First-principles data

formula; symmetry; system; method; E_vac − EF [eV]
orthorhombic CaLa2Pt2PdSn3; Amm2, #38; (110) slab, 7.9 Å thick; HISS; 2.95